Computed values

- Fr2KInAs2 (Ibam): r2SCAN+rVV10 centroid of the occupied As 4s PDOS (E_VBM = 0) -9.40 eV, number of 4p electrons per arsenic atom in filled states 4.3, centroid of the occupied As 4p PDOS (E_VBM = 0) -1.09 eV
- Cs6InAs3 (P21/m): r2SCAN+rVV10 centroid of the occupied As 4s PDOS (E_VBM = 0) -9.03 eV, number of 4p electrons per arsenic atom in filled states 4.5, centroid of the occupied As 4p PDOS (E_VBM = 0) -0.73 eV
- monoclinic Rb₃Sr₂USe₆ (C2/m): r2SCAN+rVV10 centroid of the occupied Se 4p PDOS (E_VBM = 0) -1.23 eV
- KNa2InCl4 (P2/m): r2SCAN+rVV10 centroid of the occupied Cl 3p PDOS (E_VBM = 0) -2.54 eV
- orthorhombic Ba₃GeP₄ (Pnma): r2SCAN+rVV10 centroid of the occupied P 3p PDOS (E_VBM = 0) -1.82 eV
- Rb3TaTeSe3 (R3m): r2SCAN+rVV10 centroid of the occupied Te 5p PDOS (E_VBM = 0) -0.96 eV, number of 4p electrons per selenium atom in filled states 4.8, centroid of the occupied Se 4p PDOS (E_VBM = 0) -1.38 eV
- monoclinic RbNaPaS₃ (P2₁/m): r2SCAN+rVV10 centroid of the occupied S 3p PDOS (E_VBM = 0) -3.30 eV
- FrAuThTe3 (Cmcm): r2SCAN+rVV10 centroid of the occupied Te 5s PDOS (E_VBM = 0) -10.81 eV, number of 5p electrons per tellurium atom in filled states 4.6, centroid of the occupied Te 5p PDOS (E_VBM = 0) -2.22 eV
- tetragonal BaLa₂Se₄ (I4̄2d): r2SCAN+rVV10 centroid of the occupied Se 4p PDOS (E_VBM = 0) -1.75 eV
- rhombohedral KNpCl₆ (R3̄): r2SCAN+rVV10 centroid of the occupied Cl 3p PDOS (E_VBM = 0) -2.03 eV
- monoclinic Ba₃Sn₂Sb₂ (C2/m): r2SCAN+rVV10 centroid of the occupied Sb 5s PDOS (E_VBM = 0) -8.85 eV, number of 5p electrons per antimony atom in filled states 4.5, centroid of the occupied Sb 5p PDOS (E_VBM = 0) -1.86 eV
- AgZn2AlTe4 (I-42m): r2SCAN+rVV10 centroid of the occupied Te 5s PDOS (E_VBM = 0) -11.27 eV, number of 5p electrons per tellurium atom in filled states 4.8, centroid of the occupied Te 5p PDOS (E_VBM = 0) -2.60 eV
- monoclinic CaYAuTe₃ (P2₁/m): r2SCAN+rVV10 centroid of the occupied Te 5p PDOS (E_VBM = 0) -2.69 eV
- SrAgPaS4 (Imma): r2SCAN+rVV10 centroid of the occupied S 3p PDOS (E_VBM = 0) -2.72 eV
- orthorhombic KCaInSe₃ (Cmcm): r2SCAN+rVV10 centroid of the occupied Se 4p PDOS (E_VBM = 0) -1.52 eV
- Cs3Tl3VI8 (R-3m): r2SCAN+U+rVV10 centroid of the occupied V 3d PDOS (E_VBM = 0) -0.62 eV, number of 5p electrons per iodine atom in filled states 5.5, centroid of the occupied I 5p PDOS (E_VBM = 0) -1.67 eV
- monoclinic Ge₃Se₂I₂ (C2/m): r2SCAN+rVV10 centroid of the occupied I 5p PDOS (E_VBM = 0) -2.90 eV
- rhombohedral CsNa₂LaCl₆ (R3): r2SCAN+rVV10 centroid of the occupied Cl 3p PDOS (E_VBM = 0) -0.90 eV
- BaEuI2Br2 (P2/c): r2SCAN+rVV10 centroid of the occupied I 5p PDOS (E_VBM = 0) -3.37 eV, number of 4p electrons per bromine atom in filled states 5.5, centroid of the occupied Br 4p PDOS (E_VBM = 0) -4.77 eV
- monoclinic GaVSe₃ (P2₁/m): r2SCAN+rVV10 centroid of the occupied Se 4p PDOS (E_VBM = 0) -2.87 eV
- monoclinic Ba₂RhNpS₆ (C2/m): r2SCAN centroid of the occupied Np 5f PDOS (E_VBM = 0) -1.16 eV, number of 3p electrons per sulfur atom in filled states 4.7, centroid of the occupied S 3p PDOS (E_VBM = 0) -2.42 eV
- trigonal Cd₂GeBr₆ (P3̄1m): r2SCAN+rVV10 centroid of the occupied Br 4p PDOS (E_VBM = 0) -2.41 eV
- orthorhombic CaAgPaS₄ (Imma): r2SCAN+rVV10 centroid of the occupied S 3p PDOS (E_VBM = 0) -1.79 eV
- monoclinic CsTlZnCl₄ (P2₁/m): r2SCAN+rVV10 centroid of the occupied Zn 3d PDOS (E_VBM = 0) -5.31 eV, number of 3p electrons per chlorine atom in filled states 5.6, centroid of the occupied Cl 3p PDOS (E_VBM = 0) -1.70 eV
- monoclinic PdGeTeS₂ (C2/m): r2SCAN+rVV10 centroid of the occupied Te 5s PDOS (E_VBM = 0) -11.07 eV, number of 5p electrons per tellurium atom in filled states 4.0, centroid of the occupied Te 5p PDOS (E_VBM = 0) -2.72 eV, number of 3p electrons per sulfur atom in filled states 4.5, centroid of the occupied S 3p PDOS (E_VBM = 0) -2.99 eV
- orthorhombic K₂LiGaAs₂ (Cmce): r2SCAN centroid of the occupied As 4s PDOS (E_VBM = 0) -9.89 eV, number of 4p electrons per arsenic atom in filled states 4.3, centroid of the occupied As 4p PDOS (E_VBM = 0) -1.67 eV
- tetragonal SrCu₂GeS₄ (I4̄2m): r2SCAN centroid of the occupied S 3p PDOS (E_VBM = 0) -4.03 eV
- trigonal ZnGeSe₂ (P3m1): r2SCAN+rVV10 centroid of the occupied Se 4p PDOS (E_VBM = 0) -3.15 eV
- Rb3NaCe3Se8 (R-3m): r2SCAN+rVV10 centroid of the occupied Se 4p PDOS (E_VBM = 0) -1.40 eV
- orthorhombic Ag₂PbGeSe₄ (I222): r2SCAN+rVV10 centroid of the occupied Ge 4s PDOS (E_VBM = 0) -11.00 eV, number of 4p electrons per germanium atom in filled states 2.3, number of 4p electrons per selenium atom in filled states 4.6, centroid of the occupied Se 4p PDOS (E_VBM = 0) -3.90 eV
- monoclinic RbTl₂TcBr₈ (P2/m): r2SCAN+rVV10 centroid of the occupied Tc 4d PDOS (E_VBM = 0) -3.32 eV, number of 4p electrons per bromine atom in filled states 5.3, centroid of the occupied Br 4p PDOS (E_VBM = 0) -2.43 eV
- cubic Ga₄As₃P (P4̄3m): r2SCAN centroid of the occupied As 4p PDOS (E_VBM = 0) -3.00 eV, number of 3p electrons per phosphorus atom in filled states 3.7, centroid of the occupied P 3p PDOS (E_VBM = 0) -3.34 eV